Calculated properties

We ran r2SCAN+rVV10 on ordered Ba0.5Ca0.5Cl4 (P-1) and found that its formation energy is -1.77 eV per atom. When Tl2CdSe4 (I-4) is calculated with r2SCAN+rVV10, the formation energy is -0.38 eV per atom.